[DFT-HSE06] YCuSe2 (C2/m): calculated band gap = 1.97 eV
[DFT-HSE06] BaMg2FeH8 (P-3m1): calculated band gap = 3.52 eV
[DFT-HSE06] cobalt manganite (P1): calculated band gap = 2.04 eV
[DFT-HSE06] Cs2PmTbO4 (P2/m) (remark: 4f levels left out): calculated band gap = 3.87 eV
[DFT-r2SCAN] Pr2Co6Al19 (C2/m) (remark: 4f levels left out): calculated band gap = 0.00 eV
[GW (G₀W₀@r2SCAN)] C3H6ClN3O4 (Cmc21): calculated band gap = 6.15 eV
[DFT-HSE06] Li2ScSbSe4 (P2/m): calculated band gap = 1.70 eV
[DFT-HSE06] RbMgAlH6 (Imma): calculated band gap = 4.20 eV